Simulation summary

DFT (PBEsol) gives GaMg2Ge (R3m, #160) an incompressibility of 47 GPa.
DFT (r2SCAN) gives VPt2Al (Fm-3m, #225) (remark: doubtful: two programs disagree under PBEsol) a reflectance at 589 nm of 49.34 %, an absorption index k at 589 nm of 2.481 and a n at 193 nm of 1.476.
PET-OMat-S (machine-learned potential) predicts that W2Nb (Cmmm) has a softest optical mode frequency at q = 0 (negative if unstable) of 119.1 cm-1.
DFT (r2SCAN) predicts that PtPdAl2 (Fm-3m, #225) has a volume per atom of 14.3 Å3/atom.
PET-OMat-S (machine-learned potential) predicts that Ba3FeBi2O9 (P-3m1, #164) (shear strain of +4.5% between the [11-20] and [1-100] directions) has an E_strained − E_unstrained of 6.231 meV/atom and a τ of 2.828 GPa.
DFT (r2SCAN) predicts that CuAg2C3N3S3 (Cm, #8) has a volume per atom of 20.5 Å3/atom.
DFT (r2SCAN) gives NbWCN (I41md, #109) a heat of formation of -0.37 eV atom⁻¹.
DFT (PBEsol) gives Ti2Nb2CN3 (Imm2) (remark: without LO-TO splitting) a highest Γ-point phonon frequency of 670 cm-1.